| crystal | symmetry | functional | E(VB) − E(VB−1) in the spin channel of the valence-band maximum [eV] |
|---|---|---|---|
| K3MnBr5 | I4/mcm | r2SCAN+U+rVV10 | 0.08 |